Computed values

Mg3B2S6 (Pnnm) / PBE / enthalpy of formation: -0.9 eV atom⁻¹